First-principles data

## chalcostibite CuSbS2 (Pnma), -2.4% uniaxial strain along [010]
HSE results
first-shell Cu bond distance (max.): 2.327 angstrom
average transverse strain: 0.706 %

## Sc3NiCu2 (Cmmm), -3% biaxial strain in the (001) plane
r²SCAN results
first-shell Cu bond distance (max.): 2.795 angstrom
relative change in the (001) interplanar spacing: 3.235 %